Simulation summary

Task: estimate the PBEsol ΔSCF on r²SCAN+rVV10 geometries result for an F atom (in C4F6; bonded to C; F-C 1.37 Å; one of 3 alike) of reacted hexafluorobutadiene (turned into C5H3F6 (with CH3 from the slab, on Si)) on α-cristobalite SiO2(101) surface with 4.9 Si-CH3 groups per nm² (surface concentration Γ = 0.61 nm⁻²) (remark: its lab check passed, but had no case like this; other products may be lower).
Answer: F 1s core ionization energy (relative to the vacuum level of the surface with no adsorbate, calibrated using one experimental peak) 692.02 eV

Task: estimate the PBEsol ΔSCF on r²SCAN+rVV10 geometries result for an F atom (bonded to C; accepting an H bond from O; one of 2 alike) of intact adsorbed CF2 on hydroxylated α-Al2O3(0001), with 15.3 bridging OH per nm² (coverage 0.73 per nm²) (remark: its lab check passed, but had no case like this).
Answer: F 1s core ionization energy (relative to the vacuum level of the surface with no adsorbate, calibrated using one experimental peak) 690.66 eV

Q: What does RPBE ΔSCF on r²SCAN+rVV10 geometries give for an F atom (bonded to 3 Ru of the surface; one of 2 alike) of reacted F2 (split into 2 × F (on Ru)) on bare Ru(0001) slab (surface concentration Γ = 0.99 nm⁻²) (remark: its lab check passed, but had no case like this; other products may be lower)?
A: The F 1s BE (vs. EF, one-point calibration to experiment) is 683.19 eV.